First-principles data

Within RPBE ΔSCF on r2SCAN+rVV10 geometries, a surface Ru atom (bonded to H, 6 Al and 4 Ru; level with the adsorbate-free surface's top heavy atom; one of 2 alike) beside intact adsorbed Ti(NMe2)4 on bare RuAl(110) surface (at a coverage of 1.00/nm²) (remark: its lab check passed, but had no case like this) is found to have a core-level Ru 3d5/2 binding-energy shift (relative to the substrate's own line) of -0.15 eV.